Simulation summary

| Formula | System | Theory | Remark | Result |
|---|---|---|---|---|
| amorphous Ta₂O₅ with 4.7 OH per 100 Å² of surface | reaction O-H* + Hf(NMe2)4 → O-Hf(NMe2)3* + HNMe2 (Hf(NMe2)4 = tetrakis(dimethylamido)hafnium) at a full inhibitor layer of butylphosphonic acid (bound by BuPO3H2 + OH* → PC4H10O3* + H2O; 4.7 per nm²), less one molecule per cell,, surface cell area 1.27 nm², p = 10 Pa | transition-state theory on rev-vdW-DF2//r²SCAN+rVV10 | not checked against measurements; a lower path may exist; from a constrained structure, not a true saddle; one patch of a glass that a learned potential made; the final products' energy is unknown; the reference layer relaxed to a lower form; the slab has a lower form; with estimated vibrations | log10 of net reaction events per site per second at 150 °C, disregarding competing reactions -59.2; log10 of net reaction events per site per second at 250 °C, disregarding competing reactions -48.8; log10 of net reaction events per site per second at 350 °C, disregarding competing reactions -41.7 |
| O-covered TiN(111) (1 ML O in the sites the next N layer would occupy), 1/3 of the O carrying H | reaction O-H* + AlMe2(OiPr) → O-AlMe(OiPr)* + CH4 (AlMe2(OiPr) = isopropoxodimethylaluminium), surface cell area 0.93 nm², p = 10 Pa | transition-state theory on r²SCAN+rVV10 | this method missed its lab check on sticking probabilities | log10 of net reaction events per site per second at 150 °C, disregarding competing reactions 4.4; log10 of net reaction events per site per second at 250 °C, disregarding competing reactions 4.3; log10 of net reaction events per site per second at 350 °C, disregarding competing reactions 4.3; log10 of net reaction events per site per second at 450 °C, disregarding competing reactions 4.3 |
| amorphous SiO2 with 4.1 OH per nm² | reaction C2H3O2* + H2 → AcOH + H* at a full inhibitor layer of acetic acid (bound by AcOH + OH* → C2H3O2* + H2O; 3.4 per nm²), 1.45 nm² cell, gas at 10 Pa | transition-state theory on r²SCAN+rVV10 | this method missed its lab check on layers' densities and losses; one patch of a glass that a learned potential made; the loss may only thin the layer; the slab has a lower form | log10 of net reaction events per site per second at 150 °C, disregarding competing reactions -17.6; log10 of net reaction events per site per second at 250 °C, disregarding competing reactions -13.8; log10 of net reaction events per site per second at 350 °C, disregarding competing reactions -11.3; log10 of net reaction events per site per second at 450 °C, disregarding competing reactions -9.4 |
| Ru(0001) (clean surface) | reaction [C2H5S]* + Ru(tmm)(CO)3 → [C2H5S]Ru(tmm)(CO)2* + CO (Ru(tmm)(CO)3 = tricarbonyl(trimethylenemethane)ruthenium) at a full inhibitor layer of ethanethiol (bound by EtSH → C2H5S* + ½ H2; 6.3 per nm²), surface cell area 1.57 nm², p = 10 Pa | transition-state theory on rev-vdW-DF2//r²SCAN+rVV10 | not checked against measurements; from a constrained structure, not a true saddle; the final products' energy is unknown; with estimated vibrations | log10 of net reaction events per site per second at 150 °C, disregarding competing reactions -60.8; log10 of net reaction events per site per second at 250 °C, disregarding competing reactions -49.4; log10 of net reaction events per site per second at 350 °C, disregarding competing reactions -41.6 |
| amorphous HfO₂ with 6.7 OH per 100 Å² of surface | reaction OH* + triazole → C2H2N3* + H2O (triazole = 1,2,4-triazole), surface cell area 1.19 nm², p = 10 Pa | transition-state theory on r²SCAN+rVV10 | this method missed its lab check on sticking probabilities; a lower path may exist; one patch of a glass that a learned potential made | log10 of net reaction events per site per second at 150 °C, disregarding competing reactions 1.5; log10 of net reaction events per site per second at 250 °C, disregarding competing reactions 4.1; log10 of net reaction events per site per second at 350 °C, disregarding competing reactions 4.2; log10 of net reaction events per site per second at 450 °C, disregarding competing reactions 4.1 |
| non-crystalline Si₃N₄ with 4.3 surface NH₂ and 4.3 surface NH per square nanometer | reaction N-H* + HfCp(NMe2)3 → N-Hf(C5H5)(NMe2)2* + HNMe2 (HfCp(NMe2)3 = (cyclopentadienyl)tris(dimethylamido)hafnium) at a full inhibitor layer of methanesulfonic acid (bound by MeSO3H + NH2* → CH3SO3* + NH3; 3.4 per nm²), less one molecule per cell,, surface cell area 1.16 nm², p = 10 Pa | transition-state theory on HSE06-D3(BJ)//r²SCAN+rVV10 | not checked against measurements; a spectator ligand has slipped on or left its metal; its edge-sharing tetrahedra may be unusually reactive; no saddle was found; one patch of a glass that a learned potential made; the products lie above the transition state; the slab has a lower form; with estimated vibrations | log10 of net reaction events per site per second at 150 °C, disregarding competing reactions -16.8; log10 of net reaction events per site per second at 250 °C, disregarding competing reactions -14.4; log10 of net reaction events per site per second at 350 °C, disregarding competing reactions -12.8 |
| Cu(111) (clean surface) | reaction Hf(NMe2)4 → Hf(NMe2)3* + NMe2* (Hf(NMe2)4 = tetrakis(dimethylamido)hafnium) at a full inhibitor layer of butanethiol (bound by BuSH → C4H9S* + ½ H2; 6.1 per nm²), surface cell area 1.48 nm², p = 10 Pa | transition-state theory on rev-vdW-DF2//r²SCAN+rVV10 | not checked against measurements; a surface atom is drawn up, over an unknown barrier; from a constrained structure, not a true saddle; its electronic state is in doubt; the final products' energy is unknown; with estimated vibrations | log10 of net reaction events per site per second at 150 °C, disregarding competing reactions -47.0; log10 of net reaction events per site per second at 250 °C, disregarding competing reactions -39.0; log10 of net reaction events per site per second at 350 °C, disregarding competing reactions -33.6 |
| amorphous MoO3 with 4.1 OH per nm² (a model of molybdenum's native oxide) | reaction MoF6 → MoF5* + F* (with one of the surface's OH pulled off it and onto the Mo, so that the unit has no bond to the surface), 1.46 nm² cell, gas at 10 Pa | transition-state theory on ωB97M-V//r²SCAN+rVV10 | r2SCAN+rVV10 missed its lab check on sticking probabilities; a product has no bond to the surface, and might desorb; from a constrained structure, not a true saddle; one patch of a glass that a learned potential made; the product can fall back, so it assumes a further step that takes 1 s; with estimated vibrations | log10 of net reaction events per site per second at 150 °C, disregarding competing reactions -5.4; log10 of net reaction events per site per second at 250 °C, disregarding competing reactions -6.8; log10 of net reaction events per site per second at 350 °C, disregarding competing reactions -7.7; log10 of net reaction events per site per second at 450 °C, disregarding competing reactions -8.3 |
| W(110) (clean surface) | reaction Hf(NMe2)4 → C8H23HfN4* + H* (by C-H scission; Hf(NMe2)4 = tetrakis(dimethylamido)hafnium) at a full inhibitor layer of butanethiol (bound by BuSH → C4H9* + S* + ½ H2; 2.7 per nm²), surface cell area 1.48 nm², p = 10 Pa | transition-state theory on optB88-vdW//r²SCAN+rVV10 | not checked against measurements; assumes that the H is carried off; with estimated vibrations | log10 of net reaction events per site per second at 150 °C, disregarding competing reactions 0.1; log10 of net reaction events per site per second at 250 °C, disregarding competing reactions -1.2; log10 of net reaction events per site per second at 350 °C, disregarding competing reactions -2.1 |
| p(2×2) asymmetric-dimer structure of clean Ge(100) | reaction Ge2H6 → GeH3* + GeH3*, surface cell area 1.28 nm², p = 10 Pa | transition-state theory on optB88-vdW//r²SCAN+rVV10 | r2SCAN+rVV10 missed its lab check on sticking probabilities; a lower path may exist; other bonds change too; the product can fall back, so it assumes a further step that takes 1 s; with estimated vibrations | log10 of net reaction events per site per second at 150 °C, disregarding competing reactions -6.4; log10 of net reaction events per site per second at 250 °C, disregarding competing reactions -7.3; log10 of net reaction events per site per second at 350 °C, disregarding competing reactions -7.9; log10 of net reaction events per site per second at 450 °C, disregarding competing reactions -8.3 |
| Mo(110) (clean surface) | reaction MoO2Cl2 → MoO2Cl* + Cl* at a full inhibitor layer of methoxytrimethylsilane (bound by SiMe3(OMe) → SiC4H11O* + ½ H2; 2.6 per nm²), less one molecule per cell,, surface cell area 1.54 nm², p = 10 Pa | transition-state theory on r²SCAN+rVV10 | not checked against measurements; the product can fall back, so it assumes a further step that takes 1 s; with estimated vibrations | log10 of net reaction events per site per second at 250 °C, disregarding competing reactions -0.3; log10 of net reaction events per site per second at 400 °C, disregarding competing reactions -0.2; log10 of net reaction events per site per second at 550 °C, disregarding competing reactions -0.2 |
| amorphous Al₂O₃ with 7.2 OH per 100 Å² of surface | reaction O-H* + Mo(NtBu)2(NMe2)2 → O-Mo(NtBu)2(NMe2)* + HNMe2 (Mo(NtBu)2(NMe2)2 = bis(tert-butylimido)bis(dimethylamido)molybdenum) at a full inhibitor layer of (dimethylamino)trimethylsilane (bound by SiMe3(NMe2) + H* → SiC3H9* + C2H7N; 2.7 per nm²), less one molecule per cell,, surface cell area 1.11 nm², p = 10 Pa | transition-state theory on rev-vdW-DF2//r²SCAN+rVV10 | not checked against measurements; a surface atom is drawn up, over an unknown barrier; crowded by its periodic images; from a constrained structure, not a true saddle; one patch of a glass that a learned potential made; the slab has a lower form; the true top may be higher; with estimated vibrations | log10 of net reaction events per site per second at 150 °C, disregarding competing reactions -6.6; log10 of net reaction events per site per second at 250 °C, disregarding competing reactions -6.5; log10 of net reaction events per site per second at 350 °C, disregarding competing reactions -6.3 |